Sb_Si in alpha-quartz silicon(IV) oxide (P3221, no. 154) was studied in the study of a defect (r²SCAN, against HSE06's band edges), where its defect's formation energy in mid-gap, under the growth that favours it equals 2.43 eV.

Cu_Al in YAl3N4 (Cm, no. 8) was studied in the study of a defect (r²SCAN, against HSE06's band edges), where its defect's formation energy in mid-gap, under the growth that favours it equals 2.49 eV.

Within the study of a defect (r²SCAN, against HSE06's band edges), Al_Sn in Be2Sn2AsP3 (C2, no. 5) is found to have a defect's formation energy in mid-gap, under the growth that favours it of 0.09 eV and a defect's formation energy in mid-gap on its cheapest site, under the growth that favours it of 0.09 eV.

Within the study of a defect (r²SCAN, against HSE06's band edges), interstitial Mg in InGa7As8 (F-43m) is found to have a defect's formation energy in mid-gap, under the growth that favours it of 1.65 eV and an interstitial's formation energy in mid-gap, from its element of 0.85 eV.

Within the study of a defect (r²SCAN+rVV10, against HSE06's band edges), Tl on Cd's site in Mg2Cd2TeSe3 (C2) is found to have a defect's formation energy in mid-gap, under the growth that favours it of 0.64 eV and a defect's formation energy in mid-gap on its cheapest site, under the growth that favours it of 0.64 eV.

Co_Sn in Ti2SnO6 (P-31m, no. 162) was studied in the study of a defect (r²SCAN, against HSE06's band edges), where its defect's formation energy in mid-gap, under the growth that favours it equals 1.89 eV.

Within the study of a defect (r²SCAN, against HSE06's band edges, with one trapped carrier's self-interaction removed), Li_i in pyrochlore scandium digermanate is found to have a defect's formation energy in mid-gap, under the growth that favours it of 1.63 eV and an interstitial's formation energy in mid-gap, from its element of -0.60 eV.

Within the study of a defect (r²SCAN, against HSE06's band edges), Mo_Ta in Ta9VO25 (I-4, no. 82) is found to have a defect's formation energy in mid-gap, under the growth that favours it of -0.55 eV.

Ni_i in Sr2La2O5 (Cmce, no. 64) was studied in the study of a defect (r²SCAN, against HSE06's band edges), where its defect's formation energy in mid-gap, under the growth that favours it equals 2.56 eV and its interstitial's formation energy in mid-gap, from its element equals 2.56 eV.

Substitutional vanadium on the Na site in NaB3 (P4/mbm, no. 127) was studied in the study of a defect (r²SCAN, against HSE06's band edges), where its defect's formation energy in mid-gap, under the growth that favours it equals 3.19 eV and its defect's formation energy in mid-gap on its cheapest site, under the growth that favours it equals 3.19 eV.

Within the study of a defect (r²SCAN, against HSE06's band edges), Ag on Cd's site in CuCdGaS3 (Cm) is found to have a defect's formation energy in mid-gap, under the growth that favours it of -0.08 eV.

Within the study of a defect (r²SCAN, against HSE06's band edges, with one trapped carrier's self-interaction removed), Pt_Si in 9R-barium metasilicate is found to have a defect's formation energy in mid-gap, under the growth that favours it of -0.97 eV.

Substitutional vanadium on the W site in Sr7W4O19 (C2/m, no. 12) was studied in the study of a defect (r²SCAN, against HSE06's band edges), where its defect's formation energy in mid-gap, under the growth that favours it equals 0.98 eV.

Within the study of a defect (r²SCAN, against HSE06's band edges, with one trapped carrier's self-interaction removed), Hf on Pa's site in Li3PaS4 (P2/c) is found to have a defect's formation energy in mid-gap, under the growth that favours it of 0.19 eV.

Within the study of a defect (r²SCAN+rVV10, against HSE06's band edges), interstitial Zn in MgHgSeS (R3m) is found to have a defect's formation energy in mid-gap, under the growth that favours it of 1.02 eV and an interstitial's formation energy in mid-gap, from its element of -0.13 eV.

Within the study of a defect (r²SCAN+rVV10, against HSE06's band edges), F_i in BeGeSb2 (I-42d, no. 122) is found to have a defect's formation energy in mid-gap, under the growth that favours it of 3.13 eV and an interstitial's formation energy in mid-gap, from its element of -2.16 eV.